First-principles data

The (10-11) surface of Y6IrO12 in R-3 (ending in O over O and Y, from the bulk band edges) was studied in DFT-HSE06, where its E_vac − E_VBM equals 7.04 eV. Within r²SCAN+U, the (010) surface of CrVMoO7 in P-1 (ending in O over CrO2) is found to have a surface energy of 0.38 J/m². Sc vacancy in Sr2ScGaO5 in Ima2 was studied in DFT-HSE06, where its (−3/−1) defect level above the top of the valence band equals 1.51 eV and its (−3/−1) defect level below the bottom of the conduction band equals 3.00 eV. A (0001) slab of ordered Ca2Ge0.5Si0.5 in No. 166 (Ca-terminated, with Ge beneath, from the bulk band edges) was studied in DFT-HSE06, where its E_vac − E_CBM equals 2.14 eV.